amorphous 5:1:3 indium-gallium-zinc oxide, O atom (of a hydroxyl; neighbours In at 2.24 Å (which has 5 O), In at 2.25 Å (6 O), In at 2.26 Å (5 O); H at 1.023 Å; 1.02 Å from the defect) at an O vacancy holding two H (charge +2; as one H on metal and a hydroxyl; the missing O was bonded to 2 In and 2 Zn; nearest metals In at 1.9 Å, Zn at 2.1 Å, Zn at 2.2 Å, In at 2.6 Å and Zn at 3.7 Å)
functional: HSE06 on r²SCAN geometries
remark: such values missed their lab check; a learned potential made the glass
NQCC C_Q for ¹⁷O: -3.10 MHz
quadrupole asymmetry parameter η: 0.81

the reaction cyclo[CCHCHCHCHCH]* → cyclo[CCCHCHCHCH]* + H* on Rh(100)
functional: rev-vdW-DF2
remark: this method missed its lab check
ETS − EIS, with the adsorbed reactant as initial state: 0.49 eV

indium monophosphide, defect pair of a missing In atom and a Sn atom occupying an In lattice site, charge -2
functional: r2SCAN
remark: such values missed their lab check, which had only other elements; one k-point can split like atoms by about 0.3 eV
initial-state P 2p core-level binding energy shift relative to the pristine crystal for an atom 1.2 Å from the defect center: -0.54 eV
initial-state P 2p BE shift vs. the perfect crystal (avg. of 2 atoms, 3.0 Å from defect center): -0.97 eV
initial-state P 2p BE shift vs. the perfect crystal (avg. of 2 atoms, 3.3 Å from defect center): -0.12 eV
initial-state In 3d BE shift vs. the perfect crystal (avg. of 2 atoms, 3.4 Å from defect center): -0.46 eV
initial-state In 3d BE shift vs. the perfect crystal (avg. of 2 atoms, 3.6 Å from defect center): -0.52 eV
initial-state P 2p core-level binding energy shift relative to the pristine crystal for an atom 4.0 Å from the defect center: -1.01 eV

Ru(0001) + 1/4 ML O (hcp hollows, 2×2), band of the Ru-O stretch of O bonded to Hf and three Ru (3 modes per cell) at the reacting site after the step Hf(NMe2)4 → Hf(NMe2)3* + NMe2*, 1.0 nm² cell
functional: r²SCAN+rVV10
remark: such values missed their lab check in r2SCAN+rVV10; the product may have lower forms
ν̃_harm of the band's lowest-wavenumber component: 463 cm⁻¹
maximum harmonic wavenumber among the band's modes: 500 cm⁻¹

cleavage of TiBr₄* into TiBr₃* + Br* on an Al₃Ti(110) slab terminated by Al and pre-covered by 3.6 CH₃CH(CH₂)CH₃ per nm², 1.4 nm² cell
functional: optB88-vdW//rev-vdW-DF2
remark: the same calculation in rev-vdW-DF2 missed its lab check on clean surfaces' barriers; the program warned about an electronic state; an adsorbed state may be short-lived; the layer rearranges into a higher form than its reference, and a lower one may exist
ETS − EIS, with the adsorbed reactant as initial state: 1.28 eV

Co_i in amorphous ZrSiO₄, charge +2, Fermi level at mid-gap, mean over cells' lowest sites
functional: r²SCAN+rVV10 on r²SCAN geometries
remark: not checked against measurements; a learned potential made the glass
insertion energy relative to bulk Co: 0.07 eV
solution energy relative to a free cobalt atom: -4.83 eV

amorphous In-Zn oxide (In:Zn = 1:1), O atom (bonded to 2 In and 2 Zn; 3.69 Å from the defect) at an O vacancy with one H 3.6 Å away (charge -1; as H on metal; the missing O was bonded to 1 In and 3 Zn; the metals nearest to the vacant site are In at 2.0 Å, Zn at 2.1 Å, In at 2.4 Å, In at 2.6 Å and Zn at 3.1 Å)
functional: HSE06 on r²SCAN geometries
remark: such values missed their lab check; a learned potential made the glass; it may ionize in a larger cell; metals trap two of the electrons, and in HSE06 such forms are almost never as stable as charge +1
NQCC C_Q for ¹⁷O: 1.66 MHz

GeO₂(110) (rutile, fluorinated, 5.6 terminal + 5.6 bridging F per nm²) after 1:2 replacement of O by F at 1.9 O sites per nm², 1.07 nm² cell
functional: r²SCAN+rVV10
remark: a rebuilt layer, which a real surface needn't reach; sensitive to the slab's thickness
mean Bader charge before the modification, lifted surface Ge bonded to 1 F of the added atoms: 2.65 e
Bader charge after modification (mean), lifted surface Ge bonded to 1 added F: 2.61 e
mean bond length before surface treatment for the retained back bonds to oxygen of a lifted surface germanium atom binding 1 added F: 1.863 angstrom
⟨d(Ge–O)⟩ after modification (unbroken back bonds, lifted surface Ge bound to 1 added F): 1.717 angstrom

zinc-blende ZnS in F-43m, N on S's site, net spin 1 μB at charge +2 and 0 μB at charge +1
functional: DD-r²SCAN + one-dimensional multiphonon theory with HSE06 coupling
remark: it has rearranged away from the named sites; such values missed their lab check badly, and real capture can be far faster
hole capture cross section by direct multiphonon emission at 300 K for the defect in charge state +1: 3.4e-19 cm²

cubic Y2O3 in Ia-3, Al on Y's site, charge -1, spin 1/2, on the Y site with 6 O at a mean 2.28 Å, about C1 symmetry, nucleus: O with 1 Al at 1.85 Å and 3 Y at 2.42 to 2.47 Å, 2.47 Å from the atom with the most spin
functional: HSE06
p-orbital spin population in the atom's PAW sphere: 0.008 electrons

reaction Rh(CH2CHCH2)(CO)2* → Rh(CH2CHCH2)(CO)* + CO* on Si-terminated MnP-type RhSi(011) (axes b < a < c) precovered with 7.6 CH3 per nm², 1.58 nm² cell
functional: harmonic transition-state theory on RPBE//rev-vdW-DF2
remark: the layer rearranges into a higher form than its reference, and a lower one may exist; the barrier may be far too high, as the path may not begin at the reactant's lowest pose; the search may have missed a lower arrangement of the layer; may be too fast, as any rise to the separated fragments isn't counted; the reactant is unbound in this method, so this means little
log10 of the forward rate constant in s⁻¹ at 200 °C: 5.8
log10 of the forward rate constant in s⁻¹ at 300 °C: 7.1
log10 of the forward rate constant in s⁻¹ at 400 °C: 8.0

zinc-blende GaAs in F-43m, As on Ga's site next to Te on As's site, charge 0, spin 1/2, about C3v symmetry, nucleus: As with 4 Ga at 2.44 to 2.45 Å, 5.53 Å from the atom with the most spin, mean of 3 alike
functional: HSE06
⁷⁵As NQCC: -13.3 MHz
η: 0.26
spin-up minus spin-down electron count in the atom's Voronoi cell: 0.013 electrons
s-projected spin magnetization within the atom's PAW sphere: 0.002 electrons
p-orbital spin population in the atom's PAW sphere: 0.005 electrons